DFT results

Compound; Space group; Theory; Remark; Formation energy [eV per atom]; lab value
CdSn2Se2Te; Imm2; DFT-PBEsol; -; -0.37; -
CaLa2HfO6; P21/c; DFT-PBE; -; -3.40; -
AgNi2Sn; #216; DFT-PBE; -; 0.09; -
PdSe; P42/m; DFT-PBE; -; -0.33; -
ordered Sc0.5In0.5N; #12; DFT-PBEsol; doubtful: it includes the strain energy of another functional's geometry; -0.91; -
ordered Ge0.75Si0.25; #115; DFT-PBEsol; -; 0.01; -
WReTe4; #187; vdW-DF-cx; doubtful: it includes the strain energy of another functional's geometry; 0.18; -
InGaS3; Cm; LAK; doubtful: it includes the strain energy of another functional's geometry; -0.76; -
Pb3Ti2SnO9; #99; DFT (r2SCAN); -; -2.24; -
α-GaPO4; P3121; WC; doubtful: it includes the strain energy of another functional's geometry; -2.02; formation enthalpy -1413 kJ/mol (trigonal)
Al2NP; #160; PET-OMat-S+D3(BJ) (machine-learned potential); -; -0.72; -
ZnSnO2; #129; PBE+D3(BJ); -; -1.19; -